When an unsupported 1.24-nm-thick nanosheet with (10-10) faces, made of Ta2N in P-3m1 (14 atomic layers, both faces Ta-terminated and cut 0.89 Å above the next Ta layer, 300 K, current along [0001]) is calculated with PBEsol on rescaled r2SCAN geometries (remark: not checked against measurements; functionals differ widely on its moments), the ballistic Landauer conductance per unit width at μ − EF = -0.2 eV is 9.31 G₀/nm, the ballistic Landauer conductance per unit width at μ − EF = -0.1 eV is 10.3 G₀/nm, the ballistic Landauer conductance per unit width at μ − EF = +0.1 eV is 11.4 G₀/nm and the ballistic Landauer conductance per unit width at μ − EF = +0.2 eV is 10.6 G₀/nm.